DFT results

We ran r2SCAN+rVV10 on PbMn$_2$O$_6$C [P1] and found that its mass per unit volume is 5.84 g/cc, its E$_{hull}$ (compound itself excluded from the hull) is 42 meV per atom and its E$_{coh}$ is 5.27 eV/atom. We ran r2SCAN meta-GGA on FeUAs$_2$ [P4/nmm] and found that its mass per unit volume is 9.78 g/cc, its E$_{hull}$ (compound itself excluded from the hull) is -31 meV per atom, its E$_{coh}$ is 4.66 eV/atom and its density of states at the Fermi level is 0.23 per eV per atom. We ran r2SCAN meta-GGA on NaYF4 [P4/mmm] and found that its mass per unit volume is 3.98 g/cc. In the lab, NaYF4 (β, fluorite structure, Fm-3m) shows a density of 3.87 g/cm³ (298 K). When TaO (tantalum(II) oxide) [Pm$\bar{3}$m] is calculated with GGA-PBE, the mass per unit volume is 12.93 g/cc, the E$_{coh}$ is 7.59 eV/atom and the density of states at the Fermi level is 0.30 per eV per atom.